Computed values

Q: What does PET-OMat-S (machine-learned potential) give for the (101̄0) facet of Hf₃Ir₂CuAl₃ in P6̄2m, #189 (slab thickness = 12.4 Å)?
A: The surface energy is 2.04 J/m².